Computed values

| formula | space group | case | experiment | theory | remark | γ_surf [J/m²] |
|---|---|---|---|---|---|---|
| monoclinic Nb₂S₅ | C2 | (100) face, film thickness 7.8 Å | - | PET-OMat-S (machine-learned potential) | - | -0.01 |
| orthorhombic ZnCd₄Te₅ | Imm2 | (100) face, film thickness 4.6 Å | - | PET-MAD-S 1.6 (machine-learned potential) | - | 0.24 |
| TeSe | P4/mmm | (110) surface, 8.6 Å film | - | optB88-vdW | - | 0.31 |
| GaAl4As5 | Cm | (010) surface, 8.0 Å film | - | PBE | doubtful: it includes the strain energy of another functional's geometry | 0.67 |
| monoclinic Ni₃CoSi₄ | P2₁/m | (001) face, film thickness 7.7 Å | - | vdW-DF-cx | doubtful: it includes the strain energy of another functional's geometry | 2.33 |
| trigonal Ti₂ZrN₃ | P3̄m1 | (101̄0) face, film thickness 5.3 Å | - | PBEsol | - | 2.98 |
| orthorhombic Ni₃FeB₂ | Fmm2 | (110) face, film thickness 3.6 Å | - | PBE | - | 2.20 |
| orthorhombic TiHfSi₂ | Pmc2₁ | (010) face, film thickness 15.3 Å | - | MACE-MPA-0 (machine-learned potential) | - | 2.24 |
| hexagonal MoNbN₂ | P6̄m2 | (112̄0) face, film thickness 4.4 Å | - | SevenNet-l3i5 (machine-learned potential) | - | 1.30 |
| alpha-cristobalite SiO₂ | P4₁2₁2 | (001) face, film thickness 10.7 Å | SiO2 (amorphous): mean surface energy 0.259 J/m² (296 K, surface in air, HF solution calorimetry) | PBE | - | 1.89 |
| ZrN | P63/mmc | (10-10) surface, 8.2 Å film | - | PBEsol | - | 1.75 |
| delta-WN | - | (112̄0) face, film thickness 5.7 Å | - | r²SCAN | - | 1.83 |